DFT results

[ωB97X-D3(BJ)] the reactant complex of the gas-phase reaction Si(CH3)3(N(CH3)2) + Si(OOH)(OSiH3)3 → Si(CH3)3(OOSi(OSiH3)3) + HN(CH3)2, singlet; second reactant: a molecular model of a hydroperoxide; surface modeled: silica: distance between the H and N atoms that become bonded in the reaction = 1.69 Å, Mayer bond order of the new H–N bond made by the reaction = 0.15
[ωB97X-D3(BJ)] gas-phase reaction NH3 + cyclo[NHSiH2NHSiH2] → NH2SiH2NHSiH2NH2, second reactant: a molecular model of a silazane ring of two Si; surface modeled: silicon nitride: H–N bond distance (reacting bond, first reactant) = 1.01 Å, H–N Mayer bond order in the first reactant (reacting bond) = 1.00